First-principles data

Calculations on the F-43m GaAs host with calcium incorporated at 3.12% of the gallium lattice positions (6.9×10²⁰ cm⁻³) (periodically repeated neutral impurity with -43m point symmetry, at the pure host's r2SCAN lattice constants) with r2SCAN (remark: not checked against measurements) yield an average bond length around Ca of 2.729 Å, a Ca displacement from the substitutional site of 0.00 Å and an average distance from the original host atom to its nearest neighbors before substitution of 2.454 Å.